Computed values

bare Mo(110) versus amorphous Si3N4 with 4.3 NH2 and 4.3 NH per nm², initial uptake of Mo(CO)6 after the inhibitor benzotriazole (100 Pa; a full layer wherever it stays), precursor at 10 Pa by transition-state theory on optB88-vdW//r²SCAN+rVV10 (no better than guessing on published processes) (remark: r2SCAN+rVV10 missed its lab check on sticking probabilities; first steps on ideal surfaces, not a film's selectivity; one patch of a glass that a learned potential made; the limits are for a further step that takes 1 s or no time; the slab has a lower form; this approach missed its lab check on selectivity; uptake on Mo(110) is rough) → lower bound on the uptake rate on Mo(110) relative to that on Si3N4 at 250 °C, as log10 11.0, lower bound on the uptake rate on Mo(110) relative to that on Si3N4 at 350 °C, as log10 6.8, upper limit of the log10 uptake-rate ratio Mo(110)/Si3N4 at 250 °C 13.9, upper limit of the log10 uptake-rate ratio Mo(110)/Si3N4 at 350 °C 12.2